First-principles data

EAM (force field) predicts that TiTaNi2Al4 (Pmm2, No. 25) (remark: doubtful: it relaxed to a cell whose proportions differ from the given one's by over 8%; without LO-TO splitting) has an ω_max(Γ) of 309 cm^-1.